Computed values

According to r2SCAN on r2SCAN+rVV10 geometries, a surface Co atom (bonded to 9 Co, and to N of the adsorbate; 0.2 Å above the adsorbate-free surface's top heavy atom) beside reacted SiMe3(NHSiMe3) (split into C5H16NSi2 (on Co) and CH3 (on Co)) on adsorbate-free Co(0001) (coverage 0.68 × 10¹⁴ cm⁻²) (remark: other products may be lower) has a Co Bader charge (ground state) of 0.16 e, a Bader atomic charge q(Co) in the core-hole final state, hole charge counted of 0.04 e, a ground-state μ_spin(Co) of 1.80 μB and a μ_spin(Co) with the core hole of 0.50 μB.